First-principles data

When BN (phase not stated) is measured, the band gap is 5.9 eV (298 K). BN (space group Fmm2, no. 42) was studied in hybrid DFT (HSE06), where its calculated bandgap energy equals 4.64 eV.

Within SCAN, CdLi6O4 (space group P42/nmc, no. 137) (on the lattice of Li6ZnO4) is found to have an average electron effective mass of 0.60 mₑ.